gas-phase dissociative electron attachment e⁻ + SiH3Me → SiH3⁻ + CH3; CCSD(T)//ωB97X-D3(BJ) (remark: not checked against measurements); thermochemical threshold energy at 0 K: 2.36 eV
the reaction SiH3SiH2* → SiH3* + SiH2* on Si-terminated IrSi(011) (axes b < a < c); harmonic transition-state theory on r²SCAN+rVV10//rev-vdW-DF2 (remark: the same calculation in rev-vdW-DF2 missed its lab check on barriers; further bonds break past the saddle); log10 of the backward rate constant in s⁻¹ (300 °C, per site at unit coverages): -1.0
a-In–Ga–Zn–O with cation ratio In:Ga:Zn = 4:2:3, O atom (bonded to 2 In and 1 Ga; 3.45 Å from the defect) at interstitial H (charge -1; as a hydroxyl; nearest metals Zn at 2.5 Å, In at 2.7 Å, In at 2.7 Å, In at 2.9 Å and Ga at 3.1 Å); HSE06 on r²SCAN geometries (remark: such values missed their lab check; a learned potential made the glass; it may ionize in a larger cell; metals trap two of the electrons, and in HSE06 such forms are almost never as stable as charge +1); quadrupole coupling C_Q of ¹⁷O: 5.18 MHz
a-In–Ga–Zn–O with cation ratio In:Ga:Zn = 2:1:2, O atom (neighbours Ga at 1.85 Å (which has 3 O), Zn at 2.11 Å (5 O), Zn at 2.15 Å (5 O), In at 2.30 Å (5 O); 2.78 Å from the defect) at an O vacancy (charge +1; the missing O was bonded to 2 In, 1 Ga and 1 Zn; nearest metals Ga at 1.8 Å, Zn at 1.9 Å, In at 2.7 Å, In at 2.8 Å and Zn at 3.3 Å); r2SCAN (remark: a learned potential made the glass; this form is never the stable one in HSE06); net s spin on the atom (in its PAW sphere): 0.004 electrons; net p spin on the atom (in its PAW sphere): 0.045 electrons
COH(ads) → CO(ads) + H(ads) on the Ir(211) surface; r²SCAN+rVV10//rev-vdW-DF2 (remark: the same calculation in rev-vdW-DF2 missed its lab check); activation barrier from the adsorbed reactant: 0.46 eV
rock salt AlN with Be on 12.5% of the cation sites and Si on 12.5% of the cation sites, stress-free, one quasi-random Al36Be6Si6N48 cell; r²SCAN+rVV10; effective coordination number of Al: 5.9; mean bond length of Al: 2.002 Å; effective coordination number of Si: 5.9; mean bond length of Si: 1.919 Å; effective coordination number of Be: 3.9; mean bond length of Be: 1.859 Å
gas-phase ion-pair formation e⁻ + HfCpMe2 → HfMe2⁺ + Cp⁻ + e⁻; r²SCAN-D4//ωB97X-D3(BJ) (remark: not checked against measurements); thermochemical threshold energy at 0 K: 8.96 eV
gas-phase ion-pair formation e⁻ + Zr(MeCp)2Me → Zr(MeCp)Me⁺ + MeCp⁻ + e⁻; B2GP-PLYP-D3(BJ)//ωB97X-D3(BJ) (remark: not checked against measurements); thermochemical threshold energy at 0 K: 8.87 eV
gas-phase ion-pair formation e⁻ + SiF2(NMe2) → SiF2⁻ + NMe2⁺ + e⁻; CCSD(T)//ωB97X-D3(BJ) (remark: not checked against measurements; a ground state's spin is unsure; the ion is taken intact, though it has a lower isomer); thermochemical threshold energy at 0 K: 10.75 eV
amorphous HfO2 on amorphous In2O3, mean line of the regular O atoms inside the amorphous HfO2 in a stack; r²SCAN ΔSCF on HSE06 geometries (remark: one small model of the interface; includes this model's interface dipole); core-level O 1s binding-energy shift (relative to the mean line inside the amorphous In2O3): 0.19 eV
gaseous Ge(dmamp)2, name: bis(1-dimethylamino-2-methyl-2-propoxo)germanium; r²SCAN-D4//ωB97X-D3(BJ) (remark: not checked against measurements; the ion is at best metastable); adiabatic electron affinity (the anion is rearranged): -0.44 eV; anion vertical detachment energy (the anion is rearranged): 0.84 eV
F-covered AlN(10-10) at a coverage of 6.5 F atoms/nm², starting from the clean surface, reaction F(g) → F(surface), cell area 0.93 nm²; rev-vdW-DF2//r²SCAN+rVV10 (remark: not checked against measurements; a rebuilt layer, which a real surface needn't reach); mean reaction energy (from zero up to this coverage): -5.37 eV
gas-phase reaction SiCl4(NMe3) → SiCl4 + NMe3; r²SCAN-D4//PBE0-D3(BJ) (remark: not checked against measurements; a ligand is only loosely held); bond dissociation enthalpy at 298 K: 16.3 kJ/mol
bare TiN(100), reaction Ru(dmbd)(CO)3 → Ru(CO)3* + dmbd* (Ru(dmbd)(CO)3 = tricarbonyl(2,3-dimethylbutadiene)ruthenium) at a full inhibitor layer of ethanol (bound by EtOH → C2H5O* + ½ H2; 6.7 per nm²), 1.78 nm² cell, gas at 10 Pa; transition-state theory on r²SCAN+rVV10 (remark: not checked against measurements; from a constrained structure, not a true saddle; with estimated vibrations); log10 of the prefactor of the reaction from the adsorbed state in s⁻¹ (250 °C): 11.1; log10 of the rate constant of the reaction from the adsorbed state in s⁻¹ (250 °C): -29.9
SiH3SiH2 adsorbed on Mo(321); RPBE//rev-vdW-DF2 (remark: the same calculation in rev-vdW-DF2 missed its lab check; an adsorbate has partly split; some starts fell apart, so it may be short-lived); formation energy (against SiH4(g) and H2(g)): -2.48 eV
amorphous Ga-Zn mixed oxide with a molar Ga-to-Zn ratio of 5:1, O atom (bonded to 2 Ga and 1 Zn at 1.89 to 1.91 Å), undefected host, quenched structure no. 1; LAK on r²SCAN geometries (remark: such values missed their lab check; a learned potential made the glass); quadrupole coupling C_Q of ¹⁷O: 3.89 MHz
cubic aluminium (Al) (Fm-3m), cleavage along a (111) plane doped with Mg at Al sites, 3.63 Mg atoms/nm² (1 per 4 primitive surface cells), charge-neutral supercell, cleaved between atomic layers 2.30 Å apart; r2SCAN (remark: not checked against measurements); change in the rigid work of separation per Mg atom (from the pure crystal's): -0.24 eV; peak traction (in rigid separation): 12.4 GPa; relative change in the peak traction (from the pure crystal's): -8.7 %
B-Ta2O5 (C2/c), Cu on Ta's site; G0W0 from r²SCAN + r²SCAN relaxation energies (remark: less sure for a partly filled d or f shell; the host's gap is unsure; a doubtful quasiparticle; not converged with the cell's size; not checked against measurements); transition level above valence band (-3/-4): 4.90 eV
dried a-SiO2 with strained, exposed Si atoms and 1.4 free OH groups per nm², surface O atom (bonded to Si, and to Ta of the adsorbate; 1.1 Å below the adsorbate-free surface's top heavy atom) beside reacted TaCl5 (inserted into a surface Si-O bond), at a coverage of 0.69/nm²; r²SCAN ΔSCF on r²SCAN+rVV10 geometries (remark: its lab check passed, but had no case like this; one small patch, and a learned potential made the glass; the surface is metastable, as it has a lower form; other products may be lower); core-level O 1s binding energy (from the vacuum level of the adsorbate-free surface, calibrated to one measured line): 537.22 eV; core-level O 1s binding-energy shift (relative to the substrate's own line): -0.95 eV; initial-state part of the O 1s shift (relative to the substrate's own line): 0.06 eV; final-state (screening) part of the O 1s shift (relative to the substrate's own line): -1.01 eV
Ta diffusing along the (10-11)[1-210] STGB of hcp Ru; RPBE (remark: the same calculation in r2SCAN missed its lab check); activation energy including any defect formation (along [1-210]): 3.63 eV; activation energy including any defect formation (along [10-1-2]): 4.27 eV; activation energy in the easiest direction minus the bulk's: -1.12 eV; activation energy in the easiest direction minus the bulk's, plus the segregation energy: -1.47 eV
Si dangling bond (backed by two Ge and one O) with added O near the interface of HfO2/SiO2 on Si0.75Ge0.25(001) strained to Si, 0.4 Å deep in Si0.75Ge0.25 from interface 4, the bottom (001) face of Si0.75Ge0.25 in contact with SiO2; HISS (remark: one site in one model; the site was built around H, so may be tight; a lower structure may be missing; not checked against measurements); binding energy (positive if bound) relative to a free O atom (charge +1 before and after): 5.32 eV; binding energy (positive if bound) relative to a free O atom (charge 0 before and after): 5.46 eV
monoclinic indium gallium zinc oxide (InGaZnO4) (P2/m), Se_O defect, with an ordered cation distribution, O site with local environment 2 Ga + 2 Zn, mean neighbour distance 2.03 Å, net spin moment 1 μB when the charge is +3 and 0 μB when it is +2, in a metastable geometry when it is +3; HSE06 (remark: one charge is never the lowest (negative U); one charge would lose its carrier to a band; such barriers missed their lab check, and real ones can be far lower); classical capture barrier from the configuration-coordinate curves (electron capture at charge +3): 0.56 eV; classical capture barrier from the configuration-coordinate curves (hole capture at charge +2): 0.30 eV
the gas-phase dissociation InHMe → InH + CH3; B2GP-PLYP-D3(BJ)//ωB97X-D3(BJ) (remark: not checked against measurements); bond dissociation energy at 0 K: 1.05 eV
a-In–Ga–Zn–O with cation ratio In:Ga:Zn = 3:1:1, Ga atom (bonded to 4 O; 2.89 Å from the defect) at interstitial H (charge -1; as a hydroxyl; nearest metals Zn at 2.3 Å, Zn at 2.4 Å, Ga at 2.5 Å, Ga at 2.6 Å and In at 2.6 Å); r2SCAN (remark: such values missed their lab check; a learned potential made the glass; it may ionize in a larger cell; metals trap two of the electrons, and in HSE06 such forms are almost never as stable as charge +1); quadrupole coupling C_Q of ⁷¹Ga: 20.0 MHz; field-gradient asymmetry η: 0.75